HfBr4 adsorbed on hydroxylated monoclinic HfO2(-111), with 2.3 terminal OH and 2.3 bridging OH per nm², coverage 0.76 per nm², intact | r2SCAN+rVV10 (remark: at best metastable, as a reacted form is lower in r2SCAN+rVV10; a bond of the surface opens) | minimum Br-Hf distance between adsorbate Br and surface Hf 2.74 Å | minimum Hf-O distance between adsorbate Hf and surface O 1.97 Å | largest change in Br-Hf bond length on adsorption 0.390 Å